Simulation summary

Task: estimate the PBEsol result for PdAu2 (I4/mmm).
Answer: average band velocity magnitude at E_F 8.268 10⁵ m/s

Task: estimate the LDA result for BaSi (barium monosilicide) (Cmcm) (remark: doubtful).
Answer: average band velocity magnitude at E_F 3.209 10⁵ m/s

Q: What does PBE give for ZrN (zirconium nitride) (P63/mmc) (remark: doubtful)?
A: The average band velocity magnitude at E_F is 5.806 10⁵ m/s.

Task: estimate the PBEsol result for fcc actinium (remark: doubtful).
Answer: average band velocity magnitude at E_F 4.036 10⁵ m/s